First-principles data

polar orthorhombic (Pca21) HfO2 with La on 6.25% of the cation sites and compensating vacancies on 1.56% of the O sites, (111) film at +2% biaxial strain, one quasi-random Hf30La2O63 cell, uniform polarization reversal through the tetragonal structure by r2SCAN+rVV10 (remark: the tetragonal structure is distorted) => mean anion displacement between the two polarization states, relative to the cations 0.484 angstrom, path-averaged effective charge of an anion -1.92 e
chromium substituting for molybdenum next to one hydrogen adatom in free-standing monolayer 2H-MoTe2 by HSE06 (remark: the same atoms are lower as another defect; such sites, shapes and spins missed their lab check) => shortest Cr–Te bond length, charge state +1 2.66 angstrom, Bader charge of the Cr atom in charge state +1 0.84 e, shortest H–Mo bond length, charge state +1 1.73 angstrom, out-of-plane height of H above the monolayer's outer atomic plane in the +1 charge state 0.03 angstrom, Bader charge of the H atom in charge state +1 -0.21 e, shortest Cr–Te bond length, charge state 0 2.63 angstrom
amorphous Ga-Zn-O with Ga:Zn = 1:2, O atom (bonded to 1 Ga and 2 Zn; 3.15 Å from the defect) at an O vacancy with one H 3.9 Å away (charge -1; as H on metal; the missing O was bonded to 1 Ga and 3 Zn; the metals nearest to the vacant site are Zn at 1.5 Å, Zn at 1.6 Å, Zn at 1.8 Å, Zn at 2.0 Å and Zn at 3.3 Å) by LAK on r2SCAN geometries (remark: such values missed their lab check; a learned potential made the glass; metals trap two of the electrons, and in HSE06 such forms are almost never as stable as charge +1; the sign means little, as η is near 1) => ¹⁷O quadrupole coupling constant (C_Q) -4.02 MHz
wz-ZnO with Al and compensating vacancies on 4.17% and 2.08% of the cation lattice sites, respectively, cell and ions relaxed to zero stress, one Zn45Al2O48 SQS cell, single ferroelectric domain by HSE06 (remark: not checked against measurements) => piezoelectric stress constant e33 1.18 C/m², piezoelectric stress constant e31 -0.52 C/m², piezoelectric stress constant e15 -0.43 C/m², e31,f piezoelectric coefficient of a substrate-clamped film -1.08 C/m²
α-In2Se3-type GaInSSe2 monolayer, atomic planes Se/Ga/S/In/Se from bottom to top, polar phase with the 4-coordinated metal on the bottom, coherent switching at fixed cell from the state with the 4-fold metal below and 6-fold above, s: path length over all atoms by r2SCAN+rVV10 (remark: not checked against measurements) => ΔE at s = 2.22 Å 387.7 meV per 5-atom cell, ΔE at s = 2.56 Å 466.8 meV per 5-atom cell, ΔE at s = 2.89 Å 534.0 meV per 5-atom cell, ΔE at s = 3.23 Å 578.2 meV per 5-atom cell, ΔE at s = 3.56 Å 595.4 meV per 5-atom cell, ΔE at s = 3.89 Å 599.5 meV per 5-atom cell
bare W(100), one impact of a neutral 25 eV He atom, incident along the normal, on a line that passes 1.45 Å from W at the top and 1.70 Å from W at the top, slab at 0 K, depths below the host's highest atom, negative above it by r2SCAN molecular dynamics (remark: one trajectory, not a mean) => slab kinetic energy at 13.1 fs 0.38 eV, slab kinetic energy at 31.6 fs 4.63 eV, slab kinetic energy at 49.7 fs 3.72 eV, slab kinetic energy at 67.6 fs 3.73 eV, slab kinetic energy at 82.5 fs 3.10 eV, slab kinetic energy at 126.7 fs 4.64 eV
Al(CH3CH(CH2)CH3)Cl adsorbed on Al/Cu-terminated θ-CuAl2(101) by optB88-vdW//rev-vdW-DF2 (remark: the same calculation in rev-vdW-DF2 missed its lab check) => E_f (vs. Al(s), CH4(g), HCl(g), H2(g)) 0.18 eV
hexagonal CdS, Ag in an interstitial position (Ag_i) by HSE06 + a hydrogenic model with r2SCAN's band mass (remark: a lower state may be missing; less sure for a partly filled d or f shell; this method missed its lab check) => (+/0) defect level above the top of the valence band 2.20 eV, (+/0) defect level below the bottom of the conduction band 0.03 eV
tetragonal SrTiO3 in I4/mcm, tetragonal, Co substitutional on Ti (Co_Ti), charge 0, spin 1/2, about C1 symmetry, nucleus: O with 1 Ti at 1.92 Å, 1 Co at 1.94 Å and 4 Sr at 2.67 to 2.78 Å, 1.94 Å from the atom with the most spin by r2SCAN on HSE06 geometries (remark: some of the distortion may be the host's own; in a test radical the isotropic part was over 25% off the all-electron value) => ¹⁷O A_iso -2.67 MHz, ¹⁷O anisotropic hfi parameter (A∥ − a)/2 -4.32 MHz
loss of one H atom from adsorbed Mo(CH2CHCH2)4 to the Mo(110) surface, leaving Mo(CH2CHCH2)3(CH2CHCH)* and H*, at a hydrogen precoverage of 11.4 atoms per nm², surface cell area 1.75 nm² by optB88-vdW//rev-vdW-DF2 (remark: the same calculation in rev-vdW-DF2 missed its lab check on clean surfaces' barriers) => barrier height from the adsorbed reactant to the transition state 0.32 eV
bare Ru(0001), loss peak (mostly the antisymmetric deformation of CH3 bonded to C) in the infrared difference spectrum (after less before, reacting groups only, field normal to the surface, 20 cm-1 line width) of the step Et* → CH2=CH2* + H* (earlier: Et is adsorbed alone), 1.0 nm² cell by r2SCAN+rVV10 (remark: such values missed their lab check in r2SCAN+rVV10; the product may have lower forms) => harmonic vibrational frequency 1463 1/cm
CH3_ad on the IrAl(110) facet terminated by both Al and Ir and already bearing PF3 at a surface density of 2.9 nm⁻², surface cell area 1.02 nm² by rev-vdW-DF2 (remark: this method missed its lab check on clean surfaces) => adsorption energy (negative values indicate binding) -2.05 eV, shift in adsorption energy vs. the clean surface (positive if weaker) -0.01 eV
amorphous In-Zn-O with In:Zn = 1:1, Zn atom (bonded to 4 O; 2.85 Å from the defect) at an O vacancy (charge +2; the missing O was bonded to 2 In and 2 Zn; nearest metals Zn at 2.4 Å, In at 2.5 Å, Zn at 2.7 Å, In at 2.8 Å and Zn at 2.9 Å) by r2SCAN (remark: not checked against measurements; a learned potential made the glass; without the cell's charged background, about 0.2 eV higher per unit of positive charge; with the core hole its sign may differ) => initial-state zinc 1s core-electron binding energy minus its mean value in the film without defects 0.01 eV, change in the atom's initial-state Zn 1s binding energy on introducing the defect 0.05 eV
the first transition state in the aqueous cleavage of the In-O bond of In(OH)2(H2O)-OSi(OH)3 (a cluster model of a silicate of In) by HF2⁻, 3 further explicit waters, etchant at 1 mol/L, a path on which the metal first binds the new group; at this point: In-F forms by B3LYP-D4/C-PCM => In-O bond distance (bond to the leaving group) 2.091 angstrom, imaginary-mode frequency νi (magnitude) 96 1/cm, internuclear distance of the nascent In–F bond 2.639 angstrom, angle between the incoming and leaving groups at the reaction center 82 deg
gaseous TiCl2(hfac), name: dichloro(hexafluoroacetylacetonato)titanium by ωB97M-V//ωB97X-D3(BJ) (remark: not checked against measurements; spin-contaminated) => adiabatic electron affinity 3.01 eV
NbAs in I41md, free-standing 1.13 nm thick (112) film, 10 atomic layers, unlike faces with the top one Nb-terminated, with 3.2 F atoms/nm² adsorbed in an ordered layer on the top face, 300 K, current along [11-1] by PBEsol on rescaled r2SCAN geometries (remark: not checked against measurements; functionals differ widely on its moments) => conductance per unit width in the ballistic limit (Fermi energy shifted by -0.2 eV) 1.87 G₀/nm, conductance per unit width in the ballistic limit (Fermi energy shifted by -0.1 eV) 2.57 G₀/nm, conductance per unit width in the ballistic limit (Fermi energy shifted by +0.1 eV) 2.87 G₀/nm, conductance per unit width in the ballistic limit (Fermi energy shifted by +0.2 eV) 2.74 G₀/nm
hexagonal TaN in P-6m2, hexagonal, Ir substitutional on N (Ir_N) by RPBE on r2SCAN geometries (remark: not checked against measurements) => Ir impurity formation energy, referenced to bulk Ir and N2 9.25 eV
hydrogenated amorphous silicon carbonitride (SiCN:H) with 21% H (modelled as Si46N32C26H28), reaction Si-H + H2 → Si-H + H2 of one molecule with one Si-H bond, at one 1.49 Å bond picked for a low transition state, with the attacked Si bonded to 1 H, 1 N and 2 C, and the leaving H to 1 Si by r2SCAN on r2SCAN+rVV10 geometries (remark: not checked against measurements; the glass is a bond-switching model; this glass's gap and easiest reactions may be those of defects) => energy of the pre-reaction complex relative to the gas-phase molecule and the bare glass -0.04 eV
gaseous Ga(C5Me5), name: (pentamethylcyclopentadienyl)gallium by G0W0@ωB97X-D3(BJ)//ωB97X-D3(BJ) (remark: not checked against measurements) => electron binding energy of occupied level 2, numbered downward from the highest with degenerate levels taken together 8.3 eV, electron binding energy of occupied level 3, numbered downward from the highest with degenerate levels taken together 11.6 eV, electron binding energy of occupied level 4, numbered downward from the highest with degenerate levels taken together 12.5 eV, electron binding energy of occupied level 5, numbered downward from the highest with degenerate levels taken together 12.7 eV, electron binding energy of occupied level 6, numbered downward from the highest with degenerate levels taken together 13.3 eV, electron binding energy of occupied level 7, numbered downward from the highest with degenerate levels taken together 13.9 eV
In3AlAs4 in P-43m, Bi on In's site, an ordered alloy by HSE06 => E_ZPL (hole capture, initial charge 0) 0.73 eV, reorganization energy for hole capture by the q = 0 defect 0.12 eV, mean phonon energy of the q → q + 1 hole-capture transition with q = 0 27 meV, lower bound on the electron–phonon coupling strength (Huang–Rhys S) for hole capture at defect charge 0 4.5, classical activation energy for non-radiative capture of a hole by the defect with charge 0 0.76 eV, emission peak energy for radiative hole capture in charge state 0 0.61 eV
amorphous In-Ga-O with In:Ga = 1:2, O atom (neighbours Ga at 1.90 Å (which has 5 O), In at 2.12 Å (5 O), In at 2.14 Å (5 O); 2.47 Å from the defect) at interstitial H (charge -1; as H on metal; nearest metals Ga at 1.6 Å, In at 2.1 Å, Ga at 2.8 Å, Ga at 2.8 Å and Ga at 2.8 Å) by HSE06 ΔSCF on r2SCAN geometries (remark: not checked against measurements; a learned potential made the glass; usually not the lowest form at this charge; without the cell's charged background, about 0.2 eV higher per unit of positive charge) => XPS chemical shift ΔEb of the O 1s level relative to its mean in the defect-free film -0.78 eV
cubic PtAl in P213, cubic, isolated [100] nanowire with a diameter of 2.1 nm, made, wire stoichiometry Al58Pt58, 116 atoms in the 1D unit cell by r2SCAN => proportion of bulk bonds up to 3.12 Å long missing from the unrelaxed as-cut structure 13 %, fraction of undercoordinated atoms in the ideal bulk-cut structure 41 %
subsurface interstitial S under the Si-terminated Mo3Si(110) surface, 1.5 S atoms/nm², most stable site 2.15 to 4.3 Å deep by rev-vdW-DF2 (remark: metastable, as a structure with a displaced host atom lies over 1 eV lower) => lowest of the three vibrational frequencies of S (host atoms fixed) 285 1/cm, middle of the three vibrational frequencies of S (host atoms fixed) 331 1/cm, ν_max(S) (highest of 3 modes, fixed host) 521 1/cm
bare Pt(111), reaction W(CO)6 → W(CO)5* + CO* (dissociative adsorption), 1.07 nm² cell by rev-vdW-DF2//r2SCAN+rVV10 (remark: r2SCAN+rVV10 missed its lab check on barriers; its electronic state is in doubt) => Ea (relative to the adsorbed state) 0.10 eV, ΔETS with reactants at infinite separation as reference -2.00 eV, activation energy for the back reaction 1.12 eV